With r2SCAN meta-GGA, we obtain for LiSr2Pt2Al [Ibam, #72] an ε1 at 633 nm of -7.6 and an imaginary part of the dielectric constant at a wavelength of 633 nm of 15.
With r2SCAN meta-GGA, we obtain for Sc5Al3C4 [P4/mbm, #127] an ε1 at 633 nm of 9.6 and an imaginary part of the dielectric constant at a wavelength of 633 nm of 14.
With r2SCAN meta-GGA, we obtain for Rh6SiB3 [P2_1/m, #11] an ε1 at 633 nm of -2.4 and an imaginary part of the dielectric constant at a wavelength of 633 nm of 15.
With r2SCAN meta-GGA, we obtain for TiAuGaAl [Pmmm, #47] an ε1 at 633 nm of 2.3 and an imaginary part of the dielectric constant at a wavelength of 633 nm of 18.
Calculations on Pd5Sb2Se2 [C2/m, #12] with r2SCAN meta-GGA yield an ε1 at 633 nm of -9.8 and an imaginary part of the dielectric constant at a wavelength of 633 nm of 18.
With r2SCAN meta-GGA, we obtain for CuGaAl [P4_2/mmc, #131] an ε1 at 633 nm of 5.1 and an imaginary part of the dielectric constant at a wavelength of 633 nm of 17.
With r2SCAN meta-GGA, we obtain for Ba2Pd4Sn3 [Cmce, #64] an ε1 at 633 nm of -4.2 and an imaginary part of the dielectric constant at a wavelength of 633 nm of 11.
With r2SCAN meta-GGA, we obtain for MnNi9Ga2 [P4/mmm] an ε1 at 633 nm of -11 and an imaginary part of the dielectric constant at a wavelength of 633 nm of 28.
With r2SCAN meta-GGA, we obtain for Mg3Ag [Pmmn, #59] an ε1 at 633 nm of -28 and an imaginary part of the dielectric constant at a wavelength of 633 nm of 22.
With r2SCAN meta-GGA, we obtain for Sr2ZnIn2 [Amm2, #38] an ε1 at 633 nm of -5.2 and an imaginary part of the dielectric constant at a wavelength of 633 nm of 9.4.
With r2SCAN meta-GGA, we obtain for Ru4PtGa5 [P4/mmm, #123] an ε1 at 633 nm of 3.0 and an imaginary part of the dielectric constant at a wavelength of 633 nm of 9.0.
Calculations on NiRh2Ir [I4/mmm, #139] with r2SCAN meta-GGA yield an ε1 at 633 nm of -32 and an imaginary part of the dielectric constant at a wavelength of 633 nm of 39.
Calculations on CaPdP [P-6m2, #187] with r2SCAN meta-GGA yield an ε1 at 633 nm of 3.3 and an imaginary part of the dielectric constant at a wavelength of 633 nm of 8.9.
Calculations on Zr2TaGe2 [P4/mbm, #127] with r2SCAN meta-GGA yield an ε1 at 633 nm of 4.2 and an imaginary part of the dielectric constant at a wavelength of 633 nm of 16.
Calculations on La3FeSn [Pm-3m, #221] with r2SCAN meta-GGA yield an ε1 at 633 nm of 6.7 and an imaginary part of the dielectric constant at a wavelength of 633 nm of 20.
With r2SCAN meta-GGA, we obtain for ScRh2Pt [P4/mmm, #123] an ε1 at 633 nm of -15 and an imaginary part of the dielectric constant at a wavelength of 633 nm of 20.